Computed values

According to r²SCAN, N-decorated O vacancy near the interface of amorphous Al2O3 on amorphous InGaZn4O7 (a-InGaZn4O7 side of interface 1, d = 1.0 Å) (remark: one site in one model; shallow levels aren't counted; includes a wider rearrangement of the stack) has a stable charge with the Fermi level at the VBM of amorphous InGaZn4O7 of 3 e and a stable charge with the Fermi level at the CBM of amorphous InGaZn4O7 of -1 e.
At the HISS level, O vacancy near the amorphous HfO2/amorphous InGaZn4O7 interface (mixed Hf/In/Zn coordination (1/1/2), 0.9 Å inside a-InGaZn4O7 from interface 2) (remark: one site in one model; shallow levels aren't counted; a nearby site is lower; a lower state of another sort isn't counted; a lower structure may be missing) shows a stable charge with the Fermi level at the VBM of amorphous InGaZn4O7 of 2 e and a stable charge with the Fermi level at the CBM of amorphous InGaZn4O7 of 0.00 e.